Computed values

Calculations on H at an interstitial site near the interface between the MoS₂ monolayer and its amorphous HfO₂ overlayer (within amorphous HfO₂, 5.9 Å off interface 2, attached to 1 O in charge state q = +1, to 2 Hf in charge state q = -1) with HSE06+D3(BJ) (remark: one site in one model; shallow levels aren't counted) yield a stable charge across the gap of monolayer MoS2 of 1 e.

With r2SCAN+rVV10, we obtain for a dangling bond on twofold Al-coordinated O with H added near the interface between amorphous Al₂O₃ and a MoS₂ monolayer (0.9 Å deep in a-Al₂O₃, measured from interface 2) (remark: one site in one model; shallow levels aren't counted; a lower structure may be missing) a stable charge across the gap of monolayer MoS2 of 0.00 e.